Relaxed structures from a DFT study of HCOOH adsorbed on Rh(111) precovered with 3.0 CH2CHCH2 per nm²

They can include metastable forms and reference structures, such as a clean host or a free molecule. Learned potentials proposed many of the starting structures, and made any amorphous part.

A slab (C10H17O2Rh64), relaxed in rev-vdW-DF2 with the first 32 atoms held:
93
Lattice="10.7803 0 0 -5.3901 9.336 0 0 0 25" pbc="T T F"
Rh 0 1.556 6
Rh 2.695 1.556 6
Rh 5.39 1.556 6
Rh 8.085 1.556 6
Rh -1.347 3.89 6
Rh 1.347 3.89 6
Rh 4.043 3.89 6
Rh 6.738 3.89 6
Rh -2.695 6.224 6
Rh 0 6.224 6
Rh 2.695 6.224 6
Rh 5.39 6.224 6
Rh -4.043 8.558 6
Rh -1.348 8.558 6
Rh 1.348 8.558 6
Rh 4.043 8.558 6
Rh 1.347 0.778 8.2
Rh 4.043 0.778 8.2
Rh 6.738 0.778 8.2
Rh 9.433 0.778 8.2
Rh 0 3.112 8.2
Rh 2.695 3.112 8.2
Rh 5.39 3.112 8.2
Rh 8.085 3.112 8.2
Rh -1.347 5.446 8.2
Rh 1.347 5.446 8.2
Rh 4.043 5.446 8.2
Rh 6.738 5.446 8.2
Rh -2.695 7.78 8.2
Rh 0 7.78 8.2
Rh 2.695 7.78 8.2
Rh 5.39 7.78 8.2
Rh 9.423 2.344 10.338
Rh 5.38 0.007 10.397
Rh 1.349 2.341 10.38
Rh 4.054 2.336 10.358
Rh 6.723 2.338 10.385
Rh -0.001 4.677 10.4
Rh 2.698 4.666 10.37
Rh 5.393 4.678 10.393
Rh 8.066 4.666 10.376
Rh -1.354 7.006 10.383
Rh 1.333 7.005 10.356
Rh 4.041 7.009 10.383
Rh 6.729 6.999 10.358
Rh -2.688 9.324 10.383
Rh 2.69 9.326 10.381
Rh 5.382 9.328 10.367
Rh -0.016 1.572 12.501
Rh 2.693 1.559 12.509
Rh 8.108 1.556 12.498
Rh -1.351 3.884 12.509
Rh 4.022 3.907 12.498
Rh -2.73 6.214 12.497
Rh 2.663 6.226 12.493
Rh -4.053 8.576 12.5
Rh 1.345 8.567 12.501
Rh 5.388 1.572 12.62
Rh 1.35 3.884 12.633
Rh -0.024 6.232 12.613
Rh 5.359 6.249 12.633
Rh 6.75 3.888 12.726
Rh -1.382 8.553 12.736
Rh 4.022 8.585 12.73
H 1.211 1.713 14.418
C 5.646 1.926 14.688
C 5.967 3.349 14.732
C -0.216 6.535 14.689
C 5.057 6.627 14.694
C -0.572 7.947 14.741
C 4.844 8.07 14.728
C 7.293 3.86 14.8
O 1.539 4.042 14.833
C -1.908 8.431 14.81
C 3.566 8.69 14.817
H 5.723 8.694 14.936
H 6.466 1.276 15.027
H 8.114 3.161 15.003
H 5.14 4.03 14.963
H -0.999 5.844 15.037
H 4.182 6.041 15.016
H -2.707 7.703 14.998
H 0.236 8.647 14.976
H 0.768 6.289 15.105
H 2.7 8.067 15.069
H 3.287 0.088 15.222
H 8.899 0.388 15.17
H 4.687 1.67 15.157
H 7.462 4.87 15.183
H 5.982 6.301 15.189
O 1.29 1.865 15.447
C 1.479 3.142 15.674
H 1.596 3.372 16.748

A slab (C9H15Rh64), relaxed in rev-vdW-DF2 with the first 32 atoms held:
88
Lattice="10.7803 0 0 -5.3901 9.336 0 0 0 25" pbc="T T F"
Rh 0 1.556 6
Rh 2.695 1.556 6
Rh 5.39 1.556 6
Rh 8.085 1.556 6
Rh -1.347 3.89 6
Rh 1.347 3.89 6
Rh 4.043 3.89 6
Rh 6.738 3.89 6
Rh -2.695 6.224 6
Rh 0 6.224 6
Rh 2.695 6.224 6
Rh 5.39 6.224 6
Rh -4.043 8.558 6
Rh -1.348 8.558 6
Rh 1.348 8.558 6
Rh 4.043 8.558 6
Rh 1.347 0.778 8.2
Rh 4.043 0.778 8.2
Rh 6.738 0.778 8.2
Rh 9.433 0.778 8.2
Rh 0 3.112 8.2
Rh 2.695 3.112 8.2
Rh 5.39 3.112 8.2
Rh 8.085 3.112 8.2
Rh -1.347 5.446 8.2
Rh 1.347 5.446 8.2
Rh 4.043 5.446 8.2
Rh 6.738 5.446 8.2
Rh -2.695 7.78 8.2
Rh 0 7.78 8.2
Rh 2.695 7.78 8.2
Rh 5.39 7.78 8.2
Rh 9.424 2.339 10.345
Rh 5.381 0.007 10.399
Rh 1.35 2.33 10.359
Rh 4.054 2.333 10.367
Rh 6.721 2.34 10.386
Rh -0.014 4.687 10.373
Rh 2.705 4.671 10.356
Rh 5.394 4.679 10.398
Rh 8.063 4.668 10.376
Rh -1.355 7.008 10.386
Rh 1.333 7.008 10.36
Rh 4.042 7.011 10.387
Rh 6.729 7.001 10.359
Rh -2.685 9.323 10.393
Rh 2.689 9.325 10.382
Rh 5.382 9.328 10.37
Rh -0.002 1.587 12.508
Rh 2.676 1.578 12.524
Rh 8.107 1.558 12.499
Rh -1.339 3.888 12.506
Rh 1.34 3.89 12.521
Rh 4.002 3.912 12.51
Rh -2.729 6.215 12.498
Rh 2.659 6.211 12.506
Rh -4.052 8.584 12.504
Rh 1.345 8.566 12.504
Rh 5.387 1.574 12.62
Rh -0.015 6.211 12.625
Rh 5.361 6.252 12.633
Rh 6.75 3.889 12.723
Rh -1.378 8.549 12.734
Rh 4.021 8.587 12.72
C 5.653 1.924 14.688
C 5.975 3.347 14.734
C -0.205 6.487 14.704
C 5.117 6.665 14.695
C -0.537 7.905 14.742
C 4.884 8.105 14.712
C 7.3 3.859 14.798
C -1.865 8.412 14.812
C 3.596 8.704 14.812
H -5.025 8.751 14.895
H 6.472 1.272 15.027
H 8.124 3.163 14.997
H 5.148 4.026 14.968
H 4.258 6.072 15.046
H -2.672 7.696 15.01
H 0.284 8.595 14.966
H -1.001 5.813 15.051
H 0.773 6.226 15.129
H 2.746 8.068 15.084
H 3.348 0.072 15.224
H 8.915 0.404 15.157
H 4.693 1.673 15.156
H 7.468 4.869 15.181
H 6.057 6.357 15.171
